Simulation summary

harmonic transition-state theory on RPBE//rev-vdW-DF2 run on CHC(CF3)O* + O* → CC(CF3)O* + OH* step on the (111) surface of Ir finished: base-10 logarithm of the per-site forward rate constant in s⁻¹ at 200 °C and unit coverages = -3.7, base-10 logarithm of the per-site forward rate constant in s⁻¹ at 300 °C and unit coverages = -0.7, base-10 logarithm of the per-site forward rate constant in s⁻¹ at 400 °C and unit coverages = 1.4, log10(k_rev/s⁻¹) at 300 °C, per site at unit coverages = 3.5
r²SCAN+rVV10 run on TiN(111), with a full layer of O in the places of the next N, after adsorbing 6.5 F per nm², A = 0.93 nm² per surface cell (remark: a rebuilt layer, which a real surface needn't reach; from a provisional projection) finished: average F–Ti ICOHP of added F bonded to 1 Ti = -6.47 eV, mean ICOBI per F–Ti bond, added F with 1 Ti neighbors = 0.98
rev-vdW-DF2//r²SCAN+rVV10 run on bare Si(111)-(2×2) with adatoms and rest atoms, with adsorbed HCl, coverage 0.65 per nm², reacted: split into Cl (on Si) and H (on Si), 1 Cl-H bond opened (remark: the same calculation in r2SCAN+rVV10 missed its lab check; other products may be lower) finished: reactive chemisorption energy, gas-phase reference (negative = exothermic) = -2.42 eV
PBE0-D3(BJ) run on gas-phase reaction AlCl2(dmp) → AlCl2 + dmp, dmp: 3-dimethylaminopropyl (remark: not checked against measurements) finished: bond dissociation enthalpy at 298 K = 449.9 kJ/mol, ΔS_rxn at 298 K and 1 bar = 220 J/(mol K)
rev-vdW-DF2 run on dissociation step *CH2CHCH → *C2H2 + *CH2 on the (111) facet of Cu (remark: this method missed its lab check) finished: forward activation barrier from the adsorbed reactant = 1.49 eV
DLPNO-CCSD(T)/CBS//B3LYP-D4 plus ωB97M-V/SMD solvation with no outer waters run on [SiO(OH)3]⁻ + C3H6O3 = [Si(C3H4O3)(OH)3]⁻ + H2O (aqueous), ligand, in any protonation state: L-lactate (remark: not checked against measurements, and ωB97M-V/SMD's mean absolute error on binding constants is 8.1 log units) finished: log10 equilibrium constant (25 °C) = 10.0
r²SCAN+rVV10 run on freestanding (0001)-oriented film of wurtzite GaN (P63mc, 10 cation layers thick), 2×2 surface unit cell (35 Å²) with 3 each of OH⁻ and H⁺ adsorbed on the positive and negative sides, respectively (remark: not checked against measurements) finished: cation-plane spacing d(1–2), numbered inwards from the face at the positive end of the polarisation = 2.590 Å, cation-plane spacing d(2–3), numbered inwards from the face at the positive end of the polarisation = 2.593 Å, cation-plane spacing d(3–4), numbered inwards from the face at the positive end of the polarisation = 2.592 Å, cation-plane spacing d(4–5), numbered inwards from the face at the positive end of the polarisation = 2.592 Å, cation-plane spacing d(5–6), numbered inwards from the face at the positive end of the polarisation = 2.593 Å, cation-plane spacing d(6–7), numbered inwards from the face at the positive end of the polarisation = 2.593 Å
B3LYP-D4/C-PCM run on cleavage of the Si–Cl bond by water, assisted by NH3, in the Si(SiH3)3–Cl cluster model of halogen-etched silicon in aqueous solution, microsolvated by 3 extra waters, 1 mol/L etchant, associative route (remark: this method missed its lab check; rough, as its top isn't a saddle) finished: increase in Gibbs energy at 25 °C across the pair of points setting the barrier in ωB97M-V = 38.7 kJ/mol
transition-state theory on ωB97M-V//r²SCAN+rVV10 with a CCSD(T) cluster correction run on β-Si3N4(0001) with 6.0 F and 6.0 NH per nm², ligand transfer F* + Si(CH3)4 → CH3* + SiF(CH3)3, which hands CH3 to a top Si atom (originally bonded to 3 N and 1 F), 1.50 nm² cell (remark: r2SCAN+rVV10 missed its lab check on barriers; a lower path may exist) finished: base-10 logarithm of the forward rate constant in s⁻¹ at 150 °C, with the adsorbed state as the initial state = -30.3, base-10 logarithm of the forward rate constant in s⁻¹ at 250 °C, with the adsorbed state as the initial state = -22.1, base-10 logarithm of the forward rate constant in s⁻¹ at 350 °C, with the adsorbed state as the initial state = -16.5
r²SCAN+rVV10 run on polar orthorhombic (space group No. 29) HfO2 with Y on 6.25% of cation sites, compensating V_O on 1.56% and uncompensated V_O on 1.56% of O sites, zero external stress, random alloy modelled by one Hf30Y2O62 SQS (remark: not checked against measurements) finished: lattice parameter a = 5.241 Å, lattice constant b = 5.029 Å, unit-cell edge c = 5.066 Å
r²SCAN run on indium gallium oxide (amorphous, 3 In per 1 Ga), O atom (bonded to 3 In; to 4 In without the defect; 2.87 Å from the defect) at interstitial H (charge -1; as a hydroxyl; nearest metals Ga at 2.5 Å, In at 2.6 Å, In at 2.9 Å, Ga at 3.0 Å and In at 3.1 Å) (remark: not checked against measurements; a learned potential made the glass; metals trap two of the electrons, and in HSE06 such forms are almost never as stable as charge +1; without the cell's charged background, about 0.2 eV higher per unit of positive charge; with the core hole its sign may differ) finished: initial-state ΔBE(O 1s) vs. the O mean in the defect-free film = 0.05 eV, ΔEB(O 1s, initial state) with respect to the same site in the defect-free cell = 0.13 eV
r²SCAN-D4/SMD//B3LYP-D4 with 12 explicit outer waters run on aqueous ligand substitution [WO2F2(H2O)2] + HF → [WOF3(OH)(H2O)] + H2O (remark: not checked against measurements, and ωB97M-V/SMD's mean absolute error on binding constants is 1.8 log units) finished: log10 equilibrium constant (25 °C) = -0.5
r²SCAN ΔSCF run on monoclinic hafnium(IV) oxide, P dopant on an O site (P_O), charge -1, on the O site with 3 Hf at 2.04 to 2.14 Å, atom: P with 5 Hf at 2.38 to 3.06 Å and 8 O at 2.72 to 3.07 Å, part of the defect (remark: such values missed their lab check, which had only other elements) finished: ΔEB(P 2p) relative to P_Hf (q = +1) = -8.53 eV, initial-state component of the P 2p XPS chemical shift, referenced to phosphorus substituting for hafnium in the +1 charge state = -7.26 eV, final-state contribution to the P 2p core-level shift relative to P on the Hf site in charge state +1 = -1.27 eV
r²SCAN + SOC run on gamma-Ni3Mo, in the setting with a < b (remark: not checked against measurements) finished: ballistic conductance per unit area across the (111) plane = 0.680 ×10¹⁵ S/m², mean ballistic G/A, averaged over all planes = 0.713 ×10¹⁵ S/m²
PBE0-D3(BJ)//ωB97X-D3(BJ) run on the gas-phase dissociation MnBr → Mn + Br (remark: not checked against measurements; includes a large, rough spin-orbit shift) finished: bond dissociation energy D_0 = 3.19 eV
r²SCAN run on sapphire (aluminum(III) oxide), H in an interstitial position complexed with a La dopant on an Al site (H_i–La_Al), q = -1, point group C1 finished: average H–Al bond length (2 bonds of the defect H, 80-site supercell, single k-point) = 1.703 Å, net μ_spin = 0 μ_B
ωB97M-V//ωB97X-D3(BJ) run on gaseous W(O)Me, name: methyloxotungsten finished: W 6s character of the added electron's orbital in the geometry-optimised anion = 57 %, W 5d character of the added electron's orbital in the geometry-optimised anion = 29 %, residual weight of the relaxed anion's extra-electron orbital after projecting out the occupied free-atom shells = 9 %, root-mean-square radius of the excess electron's orbital at the optimized anion geometry = 2.1 Å
RPBE//rev-vdW-DF2 run on O-transfer step from adsorbed MoOF3 to the Mo(110) surface, MoOF3* → MoF3* + O* (remark: this method puts whole depositions too far uphill) finished: surface reaction energy ΔE, each adsorbate in its own cell = -0.37 eV
LAK on r²SCAN geometries run on indium gallium oxide (amorphous, 1 In per 2 Ga), Ga atom (bonded to 5 O; 3.64 Å from the defect) at an O vacancy holding one H (charge -1; as H on metal; the missing O was bonded to 1 In and 3 Ga; nearest metals In at 2.0 Å, Ga at 2.1 Å, Ga at 2.2 Å, Ga at 2.4 Å and Ga at 3.2 Å) (remark: such values missed their lab check; a learned potential made the glass; metals trap two of the electrons, and in HSE06 such forms are almost never as stable as charge +1) finished: ⁷¹Ga C_Q = -18.2 MHz
r²SCAN+rVV10 run on (NH2 + H)/AlN(10-10) at full coverage (one NH2 atop each surface Al, one H atop each surface N), band of the bend of NH bonded to three Al (the 4th highest in wavenumber of 4 such; one mode per cell) at the reacting site after the step N-H* + SiMe3(NMe2) → N-SiMe3* + HNMe2, A_cell = 0.9 nm² (remark: the product may have lower forms) finished: relative weight of the specified vibration in the band = 74 %
ωB97X-D3(BJ) run on the transition state of the gas-phase reaction Ru(C2H5)Cp(CO) + Si(OH)(NH2)3 → RuH(OSi(NH2)3)(C2H5)Cp(CO), singlet path; second reactant: a molecular model of a silanol on nitride; surface modeled: silicon nitride finished: absolute value of the imaginary frequency = 1063 cm⁻¹, sum of Hirshfeld charges on the atoms of the first reactant = 0.22 e
PBEsol + Boltzmann transport with a constant relaxation time run on CoYSi2 (Cmcm, no. 63), geometry optimized at the r²SCAN level, axis convention c < a < b (remark: the same calculation in r2SCAN missed its lab check on Hall coefficients for a constant mean free path; so anisotropic that a polycrystal's value can lie far from the mean) finished: 295 K ordinary Hall coeff. (low field, B along a, − for electrons, + for holes) = 2.47 ×10⁻¹⁰ m³/C, initial slope dρ_H/dB of the ordinary Hall resistivity for B ∥ b at 295 K (negative if electron-like) = 0.677 ×10⁻¹⁰ m³/C, ordinary weak-field Hall coefficient at 295 K with the field along the c axis (negative for electron-like carriers) = 1.46 ×10⁻¹⁰ m³/C, 295 K ordinary Hall coeff. (low field, avg. over directions, − for electrons, + for holes) = 1.54 ×10⁻¹⁰ m³/C
RPBE//rev-vdW-DF2 run on SiCl3 adsorbate on a tetragonal MoSi2(112) slab with Si termination and a pre-existing N adlayer of 7.3 atoms nm⁻², lateral cell area: 1.24 nm² (remark: the same calculation in rev-vdW-DF2 missed its lab check on clean surfaces; the surface itself rearranges; the layer rearranges into a lower form than its reference; an adsorbed state may be short-lived; may include a further rebuilding of the surface) finished: adsorption energy difference from the bare surface (positive if weaker) = 0.66 eV
RPBE ΔSCF on r²SCAN+rVV10 geometries run on bare W(110) surface, surface W atom (bonded to 10 W, and to O of the adsorbate; 0.1 Å above the adsorbate-free surface's top heavy atom; one of 2 alike) beside the adsorbed product of the step MoO2Cl* → MoO2* + Cl* (earlier: MoO2Cl2 dissociates at its bond to Cl), adsorbate coverage of 0.88 per nm² (remark: its lab check passed, but had no case like this; the product may have lower forms) finished: W 4f7/2 core-level binding energy (CLBE, Fermi-level reference, aligned to one measured peak) = 31.41 eV, binding energy offset of the tungsten 4f7/2 photoemission peak from the substrate's own peak = 0.02 eV
PBE0-D3(BJ) run on gas-phase reaction Rh(thd)(cod) + H2 → RhH(cod) + Hthd, cod: 1,5-cyclooctadiene, thd: 2,2,6,6-tetramethyl-3,5-heptanedionato (remark: not checked against measurements; the saddle lies below the separated products; oxidative addition wasn't searched) finished: single-step enthalpy of the transition state relative to separated reactants at 298 K = 99.0 kJ/mol, S(TS) − ΣS(separated reactants) at 298 K and 1 bar, one step = -108 J/(mol K)
B2GP-PLYP-D3(BJ)//ωB97X-D3(BJ) run on dissociative electron capture by gaseous MoOClI to give MoOCl + I⁻ (remark: not checked against measurements) finished: thermodynamic threshold energy at 0 K = 0.31 eV
HISS + transition-state theory with r²SCAN prefactors run on interstitial H in amorphous In-Ga-O with an In/Ga atomic ratio of 1/5, 180-atom cell, configuration 3 (remark: a learned potential made the glass; the activation energy is too high, to judge by measurements; the highest saddle's energy is only estimated) finished: lg(D / cm² s⁻¹) at 100 °C for q = +1 = -24.5, lg(D / cm² s⁻¹) at 200 °C for q = +1 = -19.4, lg(D / cm² s⁻¹) at 300 °C for q = +1 = -16.0, lg(D / cm² s⁻¹) at 400 °C for q = +1 = -13.7
r²SCAN+rVV10//rev-vdW-DF2 run on the reaction Rh(cod)* → Rh(cyclo[CH2CH2CHCHCH2CHCHCH])* + H* on Rh(211), cod: 1,5-cyclooctadiene (remark: this method puts whole depositions too far uphill; the slab's lower magnetic state isn't used) finished: surface reaction energy ΔE, each adsorbate in its own cell = -0.33 eV
unimolecular rate theory on ωB97M-V//PBE0-D3(BJ) run on gaseous Rh(Me-amd)(CO)2, 10 Pa in 100 Pa of N2, Me-amd: N,N'-dimethylacetamidinate (remark: this method missed its lab check on main-group rates) finished: decadic logarithm of the maximum total rate coefficient for single-step unimolecular decomposition in s⁻¹ at 100 °C = -9.5, decadic logarithm of the maximum total rate coefficient for single-step unimolecular decomposition in s⁻¹ at 200 °C = -3.7, decadic logarithm of the maximum total rate coefficient for single-step unimolecular decomposition in s⁻¹ at 300 °C = 0.1, decadic logarithm of the maximum total rate coefficient for single-step unimolecular decomposition in s⁻¹ at 400 °C = 2.7, lower bound on the temperature at which the total one-step unimolecular decomposition rate reaches 0.01 s⁻¹ = 240 °C
harmonic transition-state theory on rev-vdW-DF2 run on surface reaction HI_ad → H_ad + I_ad on the Ni termination of δ-Ni2Si(100) (unit cell with b < a < c) (remark: this method missed its lab check on barriers; the saddle is mainly another motion than the bond's breaking) finished: log10 of the forward rate coefficient in s⁻¹ at 200 °C = 12.0, log10 of the forward rate coefficient in s⁻¹ at 300 °C = 12.0, log10 of the forward rate coefficient in s⁻¹ at 400 °C = 12.0, log10(k_rev/s⁻¹) at 300 °C, per site at unit coverages = -0.3, log10 of the reaction probability per incident gas molecule at 300 °C = 0.0
rev-vdW-DF2 run on F-transfer step from adsorbed CF3C(O)CHC(CF)O to the Ru(0001) surface, CF3C(O)CHC(CF)O* → CC(O)CHC(CF3)O* + F* (remark: this method missed its lab check) finished: forward activation barrier from the adsorbed reactant = 0.48 eV
HSE06 run on near-interface V_O at the cation-terminated In0.5Ga0.5As(001)/Al2O3 interface, 3.3 Å into the amorphous Al2O3 from interface 2, the lower cation-terminated (001) face of In0.5Ga0.5As against Al2O3, at a site bonded to 3 Al, Fermi level at the VBM of In0.5Ga0.5As, against O2 molecules (remark: one site in one model; a nearby site is lower; a lower state of another sort isn't counted; a lower structure may be missing; not checked against measurements) finished: formation energy of the +2 charge state = 4.32 eV